r2SCAN predicts that a substitutional fluorine impurity at the carbon site (F_C) in beta-carborundum (q = +3) has a distance from F to Si (the nearest Si) of 1.90 Å and a distance from F to Si (the 2nd to 4th nearest Si) of 2.30 Å.